* Ir in Fm-3m, Pd randomly substituted for Ir, 12.0 defects per 100 lattice sites: DFT-PBEsol shortest Pd–Pd distance 2.70 Å, d_min(Pd–Ir) 2.68 Å, shortest Ir–Ir distance 2.64 Å